Simulation summary

Nb(110) whose terrace holds 3.3 F atoms per nm², etch step *NbOF2 + *F → NbOF3(g) (the Nb is an adatom, and takes F from the terrace), 1.23 nm² cell
functional: transition-state theory on rev-vdW-DF2//r2SCAN+rVV10
remark: not checked against measurements; its electronic state is in doubt; the products lie above the transition state
log10 of the rate coefficient for barrier crossing in s⁻¹ at 25 °C: 2.5
log10 of the rate coefficient for barrier crossing in s⁻¹ at 250 °C: 6.8
log10 of the rate coefficient for barrier crossing in s⁻¹ at 600 °C: 9.2

aqueous [Hg(NH3)(OH)(H2O)2]⁺, seesaw, singlet
functional: B3LYP-D4/C-PCM with 12 explicit outer waters
dav(Hg–N_ammine): 2.085 Å
average Hg–OH bond length: 2.028 Å
average mercury–water bond length: 2.763 Å
number of hydrogen bonds donated to outer-sphere water molecules: 8
number of H-bonds accepted from outer-shell waters: 4

cleavage of the ZrCl2–F bond in gas-phase ZrFCl2
functional: ωB97M-V//ωB97X-D3(BJ)
remark: not checked against measurements
ΔE_diss(0 K): 6.83 eV

InGaZnO4 (R3m) with Sn on 11.1% of the Zn sites (1.4×10²¹ cm⁻³), crystal with Ga and Zn in separate layers, periodic array of neutral dopants, at the undoped r2SCAN lattice, no spin-orbit coupling
functional: TASK on r2SCAN geometries
remark: not checked against measurements
computed VBM-referenced mean energy of the in-gap impurity band (IB): 3.14 eV
computed E_min − E_VBM for the impurity band in the gap: 2.36 eV
computed upper edge of the in-gap impurity band relative to the VBM: 3.41 eV
in-gap impurity band filling: 100 %
degree of localisation on Sn of the impurity band in the gap: 23 %
total projected weight of the in-gap impurity states on Sn's neighbors: 35 %

4H-SiC(000-1), with one F on each top C atom, etch step F2(g) → F (near the surface, with no covalent bond to it) + F (on its neighbour Si), with the surface's C-Si parted (the first reaction of F2 near the C-Si back bond of (*Si)3CF), 0.98 nm² cell
functional: HSE06-D3(BJ)//r2SCAN+rVV10
remark: not checked against measurements; on the hexagonally stacked one of this polytype's two terraces
initial-state adsorption energy E_ads (negative values indicate binding): -0.05 eV

ordered Hf0.5Zr0.5O2 in #7, (Y_Zr–H_i) defect complex, polar orthorhombic phase, Hf and Zr in alternate (001) planes, charge 0, C1 symmetry, local vibrational mode: the highest of 3, mainly a stretch of O-H
functional: r2SCAN
wave number within the harmonic approximation: 3574 1/cm
harmonic LVM frequency ω after D-for-H substitution at the defect: 2599 1/cm
harmonic LVM frequency with one ¹⁶O located 0.97 Å from the defect H replaced by ¹⁸O: 3563 1/cm

reaction Ni(Me-amd)* + O* → Ni(CH3NC(CH3)NCH2)* + OH* on Ni(111), Me-amd: N,N'-dimethylacetamidinate
functional: harmonic transition-state theory on RPBE//rev-vdW-DF2
log10 of the site-normalized forward rate constant in s⁻¹ at unit coverages, 200 °C: -0.3
log10 of the site-normalized forward rate constant in s⁻¹ at unit coverages, 300 °C: 2.0
log10 of the site-normalized forward rate constant in s⁻¹ at unit coverages, 400 °C: 3.6
log10 of the reverse rate coefficient in s⁻¹ per surface site at 300 °C, for unit coverages of the reacting species: 0.0

β-Si3N4(0001) with 6.0 NH2 and 6.0 NH per nm², C atom (in C7H13N2Zr; bonded to 3 H and N; one of 2 alike) of the adsorbed product of the step N-Zr(C5H5)(NMe2)2* + NH3 → N-Zr(C5H5)(NH2)(NMe2)* + HNMe2 (earlier: ZrCp(NMe2)3 binds at N-H and loses NMe2 as HNMe2), coverage 0.67 per nm²
functional: r2SCAN ΔSCF on r2SCAN+rVV10 geometries
remark: not checked against measurements; the product may have lower forms
C 1s core-level shift relative to C bonded to 3 H and N in gas-phase ZrCp(NMe2)3: -1.15 eV
initial-state part of the C 1s shift (relative to C bonded to 3 H and N in gaseous ZrCp(NMe2)3): -0.43 eV
final-state (screening) part of the C 1s shift (relative to C bonded to 3 H and N in gaseous ZrCp(NMe2)3): -0.72 eV

[Fe(H2O)6]2+ cation in aqueous media, octahedral, quintet
functional: ωB97M-V/SMD//B3LYP-D4 with 12 explicit outer waters
average combined charge of the outer solvating waters in the intrinsic atomic orbital scheme: 0.63 e

amorphous phase of In-Ga-Zn-O with 2:3:1 cation stoichiometry, Ga atom (with a share of the trapped electrons; neighbours O at 1.82, 1.91 and 1.92 Å; nearest metal In at 2.69 Å; 1.37 Å from the defect) at an O vacancy (charge 0; the missing O was bonded to 1 In, 1 Ga and 1 Zn; nearest metals Ga at 1.4 Å, Zn at 2.0 Å, In at 2.0 Å, In at 3.3 Å and Zn at 3.4 Å)
functional: r2SCAN ΔSCF
remark: not checked against measurements; a learned potential made the glass
ΔBE(Ga 2p) relative to the Ga mean in the defect-free film: -0.19 eV

rupture of the Si–O bond of Si(OSiH3)2(NH2)-OSiH3 (a model cluster for silicon oxynitride) by a water molecule with the aid of H3PO4 in aqueous solution, 3 further explicit waters, etchant at 1 mol/L, associative path
functional: r2SCAN-D4/SMD//B3LYP-D4
remark: this method missed its lab check
Gibbs free energy barrier at 25 °C (largest rise from the reactants or any preceding minimum): 28.7 kJ mol⁻¹
log10 of the per-bond transition state theory rate in s⁻¹ at 25 °C in 1 M etchant: 7.8

reaction Si2H6(g) → 2 Si(s) + 3 H2(g)
functional: optB88-vdW//rev-vdW-DF2
remark: not checked against measurements
ΔE_elec of reaction: -0.52 eV
Gibbs reaction energy at 200 °C, all gases at 1 bar each: -1.49 eV
Gibbs reaction energy at 300 °C, all gases at 1 bar each: -1.67 eV
Gibbs reaction energy at 400 °C, all gases at 1 bar each: -1.86 eV

a-In-Zn-O (cation ratio In:Zn = 2:1), O atom (bonded to 3 In; 2.42 Å from the defect) at interstitial H (charge -1; as H on metal; nearest metals In at 1.8 Å, In at 2.1 Å, In at 2.7 Å, Zn at 3.1 Å and Zn at 3.4 Å)
functional: HSE06 on r2SCAN geometries
remark: such values missed their lab check; a learned potential made the glass; usually not the lowest form at this charge; the sign means little, as η is near 1
NQCC C_Q for ¹⁷O: 4.87 MHz

amorphous HfO2 with 6.7×10¹⁴ OH/cm², reaction O-H* + Hf(NMe2)4 → O-Hf(NMe2)3* + HNMe2 (Hf(NMe2)4 = tetrakis(dimethylamido)hafnium) at a full inhibitor layer of benzenethiol (bound by PhSH + OH* → C6H5S* + H2O; 4.2 per nm²), less one molecule per cell,, 1.19 nm² cell
functional: HSE06-D3(BJ)//r2SCAN+rVV10
remark: not checked against measurements; a surface atom is drawn up, over an unknown barrier; one patch of a glass that a learned potential made
reaction energy from the separated reactants to the adsorbed products: -0.68 eV

amorphous phase of In-Ga-Zn-O with 1:2:1 cation stoichiometry, Ga atom (neighbours O at 1.83, 1.85 and 1.89 Å; H at 1.61 Å; nearest metal Ga at 2.98 Å; 1.61 Å from the defect) at an O vacancy holding one H (charge +1; as H on metal; the missing O was bonded to 1 In, 2 Ga and 1 Zn; nearest metals Ga at 1.8 Å, In at 2.0 Å, Ga at 2.5 Å, Zn at 2.6 Å and Ga at 3.7 Å)
functional: r2SCAN ΔSCF
remark: not checked against measurements; a learned potential made the glass; without the cell's charged background, about 0.2 eV higher per unit of positive charge
ΔBE(Ga 2p) relative to the Ga mean in the defect-free film: -0.08 eV

the reaction Ti(CH3)Cl3(g) + 5/2 [AlCl3]2(g) + 15/2 H2(g) → Al3Ti(s) + Al(CH3)Cl2(g) + AlCl(g) + 15 HCl(g)
functional: RPBE//rev-vdW-DF2
remark: this method missed its lab check, putting depositions too far uphill
ΔE_elec of reaction: 16.91 eV
Gibbs reaction energy at 200 °C, all gases at 1 bar each: 12.52 eV
Gibbs reaction energy at 300 °C, all gases at 1 bar each: 11.62 eV
Gibbs reaction energy at 400 °C, all gases at 1 bar each: 10.74 eV